r2SCAN run on monoclinic hafnium(IV) oxide [No. 14], Pd substitutional on Hf, in its lowest form at each charge (remark: not checked against measurements) finished: (−1/−2) double acceptor level above the valence band = 1.90 eV, ∂(ε(-1/-2) − E_VBM)/∂P = 10 meV/GPa, pressure coefficient of the depth of the (-1/-2) charge transition level below the conduction band edge = -4 meV/GPa